Compound & Space group & Theory & Rigidity modulus [GPa] & Modulus of elasticity in tension [GPa] \\
\hline
Mn4Ni3Cu9 & P4/mmm, No. 123 & DFT (r2SCAN) & 58 & 155 \\
Ti3Ir8Ga & P4/mmm, No. 123 & DFT (r2SCAN) & 155.6 & 397 \\
Li2CaTi3Sb2Te3 & R3m, No. 160 & DFT (r2SCAN) & 30 & 75 \\
ThPt3 & Pm-3m, No. 221 & DFT (r2SCAN) & 43 & 119 \\